Simulation summary

K3Na3(NO2)Br5 (Cm)
functional: r²SCAN
highest vibration at Γ, without the longitudinal shift: 1355 cm⁻¹
frequency of the strongest infrared line: 1282 cm⁻¹
share of the strongest infrared line in the strength of all: 49 %
strength of the strongest infrared line: 1072 km/mol per formula unit
strength per volume of all the infrared lines: 5.85 km/mol per Å³

SrCaTi2O6 (Ama2)
functional: r²SCAN
net moment: 0.0 μB per atom

GaGeSbTe4 (I-4)
functional: r2SCAN+rVV10
net moment: 0.0 μB per atom

Li2BeF4 (Fddd)
functional: HSE
calculated least direct gap: 10.65 eV

K3VO4 (I-42m)
functional: r²SCAN
largest coupling of a longitudinal thickness vibration: 8.3 %
largest longitudinal piezoelectric strain coefficient: 25.5 pC/N
largest longitudinal piezoelectric stress coefficient: 0.50 C/m²
largest transverse coefficient e31,f of a clamped film: 0.61 C/m²
largest longitudinal piezoelectric voltage coefficient: 356.5 mV m/N
largest harvesting figure e31,f²/ε: 6.3 GPa

TiP2OS6 (Fdd2)
functional: GGA-PBEsol
mean linear thermal expansion at 300 K in the full quasi-harmonic approximation by PBEsol: 25.6 10⁻⁶/K
share of the other modes' expansion at 300 K that stiffening modes cancel, by PBEsol: 3 %

Ba2LaTaO6 (C2/m)
functional: GW (G0W0@r2SCAN)
calculated band gap: 5.5 eV

GeAsTe (P-3m1)
functional: vdW-DF3-opt2
net moment: 0.0 μB per atom

SrCa2Mg6N6 (P-3m1)
functional: an independent-particle absorption spectrum (r2SCAN, shifted to HSE06's gap)
birefringence at 589 nm: 0.098
refractive index at 589 nm: 2.33
calculated height of the onset of absorption above the band gap: 0.08 eV

Lu2AlSi2 (Immm)
functional: GGA-PBEsol
rise of the phonon-limited resistivity with temperature at 300 K: 0.39 % per K

Ba2Pt3O8 (R-3m), temperature: 300
functional: Boltzmann equation in PET-MAD, on a structure that the potential relaxed and DFT didn't
mean lattice thermal conductivity at 300 K by the Boltzmann equation in a learned potential: 10.07 W/(m K)
lattice thermal conductivity in its best direction at 300 K by the Boltzmann equation in a learned potential: 11.60 W/(m K)
lattice thermal conductivity in its worst direction at 300 K by the Boltzmann equation in a learned potential: 7.02 W/(m K)
ratio of the best direction's lattice thermal conductivity to the worst's at 300 K by the Boltzmann equation in a learned potential: 1.65
mean lattice thermal conductivity with one isotope of each element at 300 K by the Boltzmann equation in a learned potential: 10.13 W/(m K)
mean width of the phonons, as a share of their frequency, at 300 K by the Boltzmann equation in a learned potential: 1.0 %

TlSbO3 (P-31c), temperature: 300
functional: Boltzmann equation in PET-MAD, on a structure that the potential relaxed and DFT didn't
mean lattice thermal conductivity at 300 K by the Boltzmann equation in a learned potential: 3.20 W/(m K)
lattice thermal conductivity in its best direction at 300 K by the Boltzmann equation in a learned potential: 4.54 W/(m K)
lattice thermal conductivity in its worst direction at 300 K by the Boltzmann equation in a learned potential: 0.52 W/(m K)
ratio of the best direction's lattice thermal conductivity to the worst's at 300 K by the Boltzmann equation in a learned potential: 8.72
mean lattice thermal conductivity with one isotope of each element at 300 K by the Boltzmann equation in a learned potential: 3.22 W/(m K)
mean width of the phonons, as a share of their frequency, at 300 K by the Boltzmann equation in a learned potential: 1.6 %